| Compound | Symmetry | Case | Method | Remark | E_f(q = -3, EF = E_VBM) [eV] |
|---|---|---|---|---|---|
| zinc-blende AlAs | F-43m | Ni on Al's site, in the growth that favours it most, with chemical potentials relative to the elements of -0.36 eV for Ni and -1.02 eV for Al | r²SCAN with HSE06 band edges | an unsure finite-size correction; not checked against measurements | 7.54 |